DFT results

When H2O2/Rh(111) precovered with hfac at a density of 1.3 nm⁻² (1.57 nm² cell, hfac: hexafluoroacetylacetonate) is calculated with rev-vdW-DF2 (remark: this method missed its lab check on clean surfaces; an adsorbed state may be short-lived), the E_ad (negative = bound) is -1.03 eV. When TiBr4 coadsorbed with a pre-existing N(CH3)2 adlayer (3.7 per nm²) on Si-terminated C54-TiSi2(111) (1.36 nm² surface supercell) is calculated with optB88-vdW//rev-vdW-DF2 (remark: the same calculation in rev-vdW-DF2 missed its lab check on clean surfaces; an adsorbed state may be short-lived), the E_ad (negative = bound) is -0.91 eV.